Computed values

Calculations on CH$_3$F* dissociation to CH$_3$* + F* over ε-TaN(10-11) with N termination with r²SCAN+rVV10//rev-vdW-DF2 (remark: the same calculation in rev-vdW-DF2 missed its lab check; a structure isn't fully relaxed) yield an E$_a$ from the adsorbed reactant of 0.36 eV and a transition-state energy referenced to the vapor-phase reactant of -0.64 eV.
With rev-vdW-DF2, we obtain for the reaction OH* → H* + O* on Ni/Si-terminated NiSi(010) (axes b < a < c) (remark: this method missed its lab check) an E$_a$ from the adsorbed reactant of 1.01 eV.
With RPBE//rev-vdW-DF2, we obtain for I transfer from adsorbed SiIN(C(CH$_3$)(NCH(CH$_3$)$_2$))(CH(CH$_3$)$_2$) to the Co/Si-terminated CoSi(100) surface (forming SiN(C(CH$_3$)(NCH(CH$_3$)$_2$))(CH(CH$_3$)$_2$)* and I*) (remark: the top lies below the separated reactants or products) an E$_a$ from the adsorbed reactant of -0.01 eV.
Calculations on the reaction Mo(CO)2* → Mo(CO)* + CO* on Mo(111) with optB88-vdW//rev-vdW-DF2 (remark: the same calculation in rev-vdW-DF2 missed its lab check; the saddle has no imaginary mode on a rigid slab) yield an E$_a$ from the adsorbed reactant of 0.36 eV.
With optB88-vdW//rev-vdW-DF2, we obtain for the surface reaction PH$_3$_ads → PH$_2$_ads + H_ads on IrAl(110), Al/Ir termination (remark: the same calculation in rev-vdW-DF2 missed its lab check) an E$_a$ from the adsorbed reactant of 0.41 eV and a transition-state energy referenced to the vapor-phase reactant of -1.32 eV.
With optB88-vdW//rev-vdW-DF2, we obtain for the surface reaction MoCl(ads) → Mo(ads) + Cl(ads) on Si-terminated Mo$_3$Si(110) (remark: the same calculation in rev-vdW-DF2 missed its lab check) an E$_a$ from the adsorbed reactant of 0.98 eV.
With RPBE//rev-vdW-DF2, we obtain for F transfer from Al(CH$_3$CH(CH$_2$)CH$_3$)2F* to the Al/Rh-terminated RhAl(110) surface to give Al(CH$_3$CH(CH$_2$)CH$_3$)2* and F* an E$_a$ from the adsorbed reactant of 0.80 eV and a transition-state energy referenced to the vapor-phase reactant of 0.47 eV.
With optB88-vdW//rev-vdW-DF2, we obtain for the ring-opening step cyclo[CCCH$_2$CH$_2$CCCHCH]* -> CCH$_2$CH$_2$CCCHCHC* on the Ru(0001) surface (remark: the same calculation in rev-vdW-DF2 missed its lab check) an E$_a$ from the adsorbed reactant of 0.61 eV.
Calculations on the elementary step Ni(C$_2$H$_5$)Cl* + * → NiCl* + C$_2$H$_5$* on Ni(111) with rev-vdW-DF2 (remark: this method missed its lab check) yield an E$_a$ from the adsorbed reactant of 0.53 eV.
Calculations on the detachment of one carbon atom from a C4* star to form CCC* and C* on Rh(211) (star-C4: three bare carbon atoms around a fourth) with r²SCAN+rVV10//rev-vdW-DF2 (remark: the same calculation in rev-vdW-DF2 missed its lab check; the slab's lower magnetic state isn't used) yield an E$_a$ from the adsorbed reactant of 0.41 eV.
With RPBE//rev-vdW-DF2, we obtain for the surface reaction PF$_3$_ads → PF$_2$_ads + F_ads on CoAl(110), Al/Co termination an E$_a$ from the adsorbed reactant of 0.89 eV and a transition-state energy referenced to the vapor-phase reactant of -0.45 eV.
With rev-vdW-DF2, we obtain for the surface reaction N$_2$H$_4$(ads) → 2 NH$_2$(ads) on Ir(111) with NH preadsorbed at a coverage of 3.9 nm⁻² (A = 1.03 nm²) (remark: this method missed its lab check on clean surfaces' barriers; the layer has a lower arrangement that the search missed; the search may have missed a lower arrangement of the layer) an E$_a$ from the adsorbed reactant of 0.37 eV, a reverse activation energy relative to the separately adsorbed products of 1.19 eV and a difference in gas-referenced transition-state energy between the covered and clean surfaces (covered − clean) of 0.63 eV.